Calculated properties

ilmenite (FeTiO3) was studied in r²SCAN+rVV10, where its average voltage vs. Li down to 0.05 V equals 0.91 V, its lithium storage capacity with a lower cutoff voltage of 0.05 V equals 1060 mAh/g and its ΔV/V (Li half-cell, discharged to 0.05 V) equals 89 %. Within r²SCAN+U, the zinc molybdenum oxide ZnMoO4 in I-4 is found to have a magnetic moment of 0.00 μB per atom. Within r2SCAN, the zirconium iridium boride Zr2Ir6B in Fm-3m is found to have a shear modulus μ of 154 GPa and an elastic modulus of 392 GPa. Within r2SCAN, Zr2SbAs in R3m is found to have a ΔHf of -1.09 eV atom⁻¹.